{"formula": "Hg2PCl2", "sg": "C2/m, monoclinic", "xc": "r2SCAN+rVV10", "dE_g/dP [meV/GPa]": 37.9, "calculated change in band gap per unit volumetric strain [eV]": -2.15, "calculated volume deformation potential of the minimum direct band gap [eV]": -4.23, "bulk modulus of elasticity [GPa]": 56.7}
{"formula": "Ba3InAs3", "sg": "Pnma, orthorhombic", "xc": "r2SCAN+rVV10", "dE_g/dP [meV/GPa]": -23.9, "calculated change in band gap per unit volumetric strain [eV]": 0.81, "calculated volume deformation potential of the minimum direct band gap [eV]": 0.81, "bulk modulus of elasticity [GPa]": 34.1}
{"formula": "Ag2GeTe3", "sg": "Cmc21, orthorhombic", "xc": "r2SCAN+rVV10", "dE_g/dP [meV/GPa]": 41.3, "calculated change in band gap per unit volumetric strain [eV]": -1.90, "calculated volume deformation potential of the minimum direct band gap [eV]": -1.93, "bulk modulus of elasticity [GPa]": 46.1}
{"formula": "BaLaCuSe2S", "sg": "Cmcm", "xc": "r2SCAN+rVV10", "dE_g/dP [meV/GPa]": -30.7, "calculated change in band gap per unit volumetric strain [eV]": 1.59, "calculated volume deformation potential of the minimum direct band gap [eV]": 0.25, "bulk modulus of elasticity [GPa]": 51.7}
{"formula": "AgScS2", "sg": "R3m, rhombohedral", "xc": "r²SCAN", "dE_g/dP [meV/GPa]": -22.5, "calculated change in band gap per unit volumetric strain [eV]": 1.73, "calculated volume deformation potential of the minimum direct band gap [eV]": 2.58, "bulk modulus of elasticity [GPa]": 77.1}
{"formula": "NaCuO2", "sg": "C2/m, monoclinic", "xc": "r²SCAN", "dE_g/dP [meV/GPa]": -5.7, "calculated change in band gap per unit volumetric strain [eV]": 0.32, "calculated volume deformation potential of the minimum direct band gap [eV]": -0.24, "bulk modulus of elasticity [GPa]": 55.2}
{"formula": "Rb2Ga2P2S9", "sg": "Pmn21, orthorhombic", "xc": "r2SCAN+rVV10", "dE_g/dP [meV/GPa]": -105, "calculated change in band gap per unit volumetric strain [eV]": 1.84, "calculated volume deformation potential of the minimum direct band gap [eV]": 1.84, "bulk modulus of elasticity [GPa]": 17.6}
{"formula": "Na3GdBr6", "sg": "P21/c, monoclinic", "xc": "r2SCAN+rVV10", "dE_g/dP [meV/GPa]": 15.8, "calculated change in band gap per unit volumetric strain [eV]": -0.33, "calculated volume deformation potential of the minimum direct band gap [eV]": -0.49, "d ln M/d ln V": 0.01, "bulk modulus of elasticity [GPa]": 20.6}
{"formula": "CoGeTe", "sg": "Pbca, orthorhombic", "xc": "r²SCAN", "dE_g/dP [meV/GPa]": -3.2, "calculated change in band gap per unit volumetric strain [eV]": 0.36, "calculated volume deformation potential of the minimum direct band gap [eV]": 0.05, "bulk modulus of elasticity [GPa]": 111}
{"formula": "CaAu2GeS4", "sg": "I222, orthorhombic", "xc": "r2SCAN+rVV10", "dE_g/dP [meV/GPa]": -194, "calculated change in band gap per unit volumetric strain [eV]": 5.59, "calculated volume deformation potential of the minimum direct band gap [eV]": 4.48, "bulk modulus of elasticity [GPa]": 28.7}
{"formula": "NaAlSiO4", "sg": "Pca21", "xc": "r²SCAN", "dE_g/dP [meV/GPa]": 87.1, "calculated change in band gap per unit volumetric strain [eV]": -5.24, "calculated volume deformation potential of the minimum direct band gap [eV]": -5.24, "bulk modulus of elasticity [GPa]": 60.2, "expt.": "NaAlSiO4 (calcium ferrite type, Pnma): bulk modulus 185 GPa (polycrystal, third-order Birch-Murnaghan fit, K' refined, diamond anvil cell XRD)"}
{"formula": "MnPdS4", "sg": "Imma, orthorhombic", "xc": "r²SCAN", "dE_g/dP [meV/GPa]": -51.3, "calculated change in band gap per unit volumetric strain [eV]": 2.58, "calculated volume deformation potential of the minimum direct band gap [eV]": 4.16, "d ln M/d ln V": 0.75, "bulk modulus of elasticity [GPa]": 50.3}